DFT (PBEsol) run on ordered Sr0.5Ca0.5F2 in R-3m, -1.5% biaxial strain in the (0001) plane finished: E_strained − E_unstrained = 2.641 meV/atom, ⟨σ_∥⟩ (tension positive) = -1.955 GPa
r²SCAN+D3(BJ)-ATM run on ordered Ta0.25Nb0.75P in C2, +1.5% biaxial strain in the (001) plane finished: E_strained − E_unstrained = 9.916 meV/atom, ⟨σ_∥⟩ (tension positive) = 6.514 GPa
rigid-ion Morse (force field) run on ordered Mg1.5Zn0.5SnO4 in R-3m, +0.8% uniaxial strain along [0001] finished: E_strained − E_unstrained = 0.535 meV/atom, uniaxial stress (tension positive) = 1.870 GPa
Stillinger-Weber (force field) run on ordered ZnS0.4Se0.4Te0.2 in R3m, +1.6% biaxial strain in the (10-10) plane finished: E_strained − E_unstrained = 4.964 meV/atom, ⟨σ_∥⟩ (tension positive) = 2.128 GPa
PET-OMat-S+D3(BJ) (machine-learned potential) run on GaAl3O6 in R3, +4.5% shear strain between [1-100] and [11-20] finished: E_strained − E_unstrained = 8.201 meV/atom, shear stress σ_s = 6.498 GPa
DFT-LDA run on NaCl-type stannous selenide, +1.5% uniaxial strain along [001], other dimensions held finished: E_strained − E_unstrained = 2.816 meV/atom, uniaxial stress (tension positive) = 2.194 GPa
PET-OMat-S (machine-learned potential) run on ZrCo6SiGe5 in P-6m2, +1.5% uniaxial strain along [1-100] finished: E_strained − E_unstrained = 2.139 meV/atom, uniaxial stress (tension positive) = 3.529 GPa
DFT (PBEsol) run on ScSi2TaO8 in I-4m2, +0.75% biaxial strain in the (110) plane finished: E_strained − E_unstrained = 1.290 meV/atom, ⟨σ_∥⟩ (tension positive) = 2.666 GPa
DFT (PBE) run on 4H-germanium in P6_3/mmc, -1% biaxial strain in the (0001) plane finished: E_strained − E_unstrained = 2.362 meV/atom, ⟨σ_∥⟩ (tension positive) = -1.562 GPa
PET-MAD-S 1.6 (machine-learned potential) run on MoW2O9 in Cmmm, -2% uniaxial strain along [010] finished: E_strained − E_unstrained = 6.762 meV/atom, uniaxial stress (tension positive) = -7.482 GPa
DFT (PBEsol) run on beta-trisilicon tetranitride, -1.6% biaxial strain in the (10-10) plane finished: E_strained − E_unstrained = 8.048 meV/atom, ⟨σ_∥⟩ (tension positive) = -7.836 GPa
DFT (PBEsol) run on ordered W0.75Mo0.25O3 in Pmm2, +0.8% biaxial strain in the (001) plane finished: E_strained − E_unstrained = 2.460 meV/atom, ⟨σ_∥⟩ (tension positive) = 3.538 GPa
PET-OMat-S (machine-learned potential) run on TiHf2NbC4 in C2/m, -1.6% biaxial strain in the (100) plane finished: E_strained − E_unstrained = 9.576 meV/atom, ⟨σ_∥⟩ (tension positive) = -8.452 GPa
revPBE+D3(BJ) run on chalcopyrite CGSe, +1% uniaxial strain along [110], other dimensions held finished: E_strained − E_unstrained = 0.810 meV/atom, uniaxial stress (tension positive) = 1.156 GPa
GFN1-xTB (tight binding) run on Al5Ga2P2As5 in R3m, -4.5% uniaxial strain along [1-100] finished: E_strained − E_unstrained = 12.26 meV/atom, uniaxial stress (tension positive) = -3.842 GPa
DFT (PBE) run on Ga9In2YN12 in P1, +3% biaxial strain in the (010) plane, other dimensions held finished: E_strained − E_unstrained = 23.90 meV/atom, ⟨σ_∥⟩ (tension positive) = 9.239 GPa
r2SCAN meta-GGA run on α-PbO2-type tin(IV) oxide in Pbcn, -1.5% uniaxial strain along [100] finished: E_strained − E_unstrained = 1.283 meV/atom, uniaxial stress (tension positive) = -2.238 GPa
EAM (force field) run on Ni6PtFe in P4/mmm, +1.2% shear strain between [110] and [001] finished: E_strained − E_unstrained = 0.585 meV/atom, shear stress σ_s = 1.396 GPa
r²SCAN+rVV10 run on silicon(IV) oxide in P6_422, -1.6% biaxial strain in the (0001) plane finished: E_strained − E_unstrained = 3.495 meV/atom, ⟨σ_∥⟩ (tension positive) = -2.365 GPa
MACE-MPA-0 (machine-learned potential) run on Fe2PrGe2 in I4/mmm, +2.25% shear strain between [100] and [001] (remark: doubtful: it relaxed to a cell whose proportions differ from the given one's by over 8%) finished: E_strained − E_unstrained = 1.749 meV/atom, shear stress σ_s = 1.480 GPa
DFT (PBE) run on Cd2MgPAs in P3m1, +1.2% uniaxial strain along [11-20] finished: E_strained − E_unstrained = 0.329 meV/atom, uniaxial stress (tension positive) = 0.426 GPa
PET-OMAD-S (machine-learned potential) run on InGa3O6 in R3, +1% biaxial strain in the (0001) plane finished: E_strained − E_unstrained = 2.636 meV/atom, ⟨σ_∥⟩ (tension positive) = 3.980 GPa
MACE-MPA-0 (machine-learned potential) run on CoPtCu6 in P-6m2, +1.5% biaxial strain in the (0001) plane finished: E_strained − E_unstrained = 4.707 meV/atom, ⟨σ_∥⟩ (tension positive) = 3.876 GPa
PET-OMat-S (machine-learned potential) run on Ag5Pb2O6 in P-31m, -0.5% biaxial strain in the (11-20) plane finished: E_strained − E_unstrained = 0.312 meV/atom, ⟨σ_∥⟩ (tension positive) = -0.637 GPa
PET-OMAD-S (machine-learned potential) run on elemental gallium-I, -4.5% biaxial strain in the (001) plane finished: E_strained − E_unstrained = 28.15 meV/atom, ⟨σ_∥⟩ (tension positive) = -5.405 GPa
PET-MAD-S 1.6 (machine-learned potential) run on Ge5Si9 in R3m, +1% biaxial strain in the (10-10) plane, other dimensions held finished: E_strained − E_unstrained = 2.558 meV/atom, ⟨σ_∥⟩ (tension positive) = 1.896 GPa
rigid-ion Morse (force field) run on magnesium metagermanate in R32, -1.2% biaxial strain in the (0001) plane finished: E_strained − E_unstrained = 3.647 meV/atom, ⟨σ_∥⟩ (tension positive) = -5.078 GPa
PBE+D3(BJ) run on dibismuth tritelluride in R-3m, +1.5% biaxial strain in the (0001) plane finished: E_strained − E_unstrained = 2.668 meV/atom, ⟨σ_∥⟩ (tension positive) = 0.891 GPa
rigid-ion Morse (force field) run on BaSrTi2O6 in Cm, +3.6% shear strain between [100] and [010] (remark: doubtful) finished: E_strained − E_unstrained = 2.721 meV/atom, shear stress σ_s = 1.952 GPa
rigid-ion Morse (force field) run on Ba2SrTi3O9 in Pm, +0.8% biaxial strain in the (001) plane (remark: doubtful) finished: E_strained − E_unstrained = 1.108 meV/atom, ⟨σ_∥⟩ (tension positive) = 1.723 GPa
MACE-MPA-0 (machine-learned potential) run on Cs2LiVS4 in Fddd, +1.2% uniaxial strain along [010] finished: E_strained − E_unstrained = 0.268 meV/atom, uniaxial stress (tension positive) = 0.217 GPa
GFN1-xTB (tight binding) run on WSSe in Pm, -3.6% biaxial strain in the (001) plane, other dimensions held finished: E_strained − E_unstrained = 34.79 meV/atom, ⟨σ_∥⟩ (tension positive) = -9.388 GPa